Computed values

We ran r²SCAN on W$_{3}$VN$_{4}$ (space group Imm2, #44) and found that its mean atomic volume is 9.8 Å3/atom.